a-HfO<sub>2</sub> surface, no adsorbates, etch step *Hf + *OH + HCl(g) → *Hf-Cl + H2O(g) (HCl turning OH into H2O; once the site has reacted with 1 HCl), periodic surface cell, 1.19 nm² in area | r2SCAN+rVV10 (remark: one patch of a glass that a learned potential made) | new Hf–Cl bond length in the product: 2.59 Å